Task: estimate the r2SCAN+rVV10 result for Ag₃ZrBr₈ (R-3m).
Answer: orbital-resolved DOS at E_F for Ag 4d (eV⁻¹ per Ag atom) 0.73, orbital-resolved DOS at E_F for Zr 4d (eV⁻¹ per Zr atom) 0.18 and orbital-resolved DOS at E_F for Br 4p (eV⁻¹ per Br atom) 0.53

Q: What does r2SCAN+U give for W2O5 (Cmmm)?
A: The orbital-resolved DOS at E_F for W 5d (eV⁻¹ per W atom) is 0.27 and the orbital-resolved DOS at E_F for O 2p (eV⁻¹ per O atom) is 0.051.

Task: estimate the r2SCAN meta-GGA result for 6H-perovskite Ba₃ZrIr₂O₉.
Answer: orbital-resolved DOS at E_F for Ba 5d (eV⁻¹ per Ba atom) 0.004, orbital-resolved DOS at E_F for Zr 4d (eV⁻¹ per Zr atom) 0.015, orbital-resolved DOS at E_F for Ir 5d (eV⁻¹ per Ir atom) 0.21 and orbital-resolved DOS at E_F for O 2p (eV⁻¹ per O atom) 0.039

Q: What does r2SCAN meta-GGA give for Sc₂HfPt₂ (P4/mbm)?
A: The orbital-resolved DOS at E_F for Sc 3d (eV⁻¹ per Sc atom) is 0.92, the orbital-resolved DOS at E_F for Hf 5d (eV⁻¹ per Hf atom) is 1.36 and the orbital-resolved DOS at E_F for Pt 5d (eV⁻¹ per Pt atom) is 0.17.

Q: What does r2SCAN meta-GGA give for VPtB (Cmcm)?
A: The orbital-resolved DOS at E_F for V 3d (eV⁻¹ per V atom) is 1.07, the orbital-resolved DOS at E_F for Pt 5d (eV⁻¹ per Pt atom) is 0.47 and the orbital-resolved DOS at E_F for B 2p (eV⁻¹ per B atom) is 0.070.

Task: estimate the r2SCAN meta-GGA result for MgCoRh₂N (P4/mmm).
Answer: orbital-resolved DOS at E_F for Co 3d (eV⁻¹ per Co atom) 0.49, orbital-resolved DOS at E_F for Rh 4d (eV⁻¹ per Rh atom) 0.90 and orbital-resolved DOS at E_F for N 2p (eV⁻¹ per N atom) 0.25

Task: estimate the r2SCAN meta-GGA result for ScHfZr₂O (P4/mmm).
Answer: orbital-resolved DOS at E_F for Sc 3d (eV⁻¹ per Sc atom) 0.63, orbital-resolved DOS at E_F for Hf 5d (eV⁻¹ per Hf atom) 1.61, orbital-resolved DOS at E_F for Zr 4d (eV⁻¹ per Zr atom) 0.86 and orbital-resolved DOS at E_F for O 2p (eV⁻¹ per O atom) 0.029

Task: estimate the r2SCAN meta-GGA result for SrCaNi₄Si₂ (P-6m2).
Answer: orbital-resolved DOS at E_F for Sr 4d (eV⁻¹ per Sr atom) 0.36, orbital-resolved DOS at E_F for Ca 3d (eV⁻¹ per Ca atom) 0.26, orbital-resolved DOS at E_F for Ni 3d (eV⁻¹ per Ni atom) 0.54 and orbital-resolved DOS at E_F for Si 3p (eV⁻¹ per Si atom) 0.43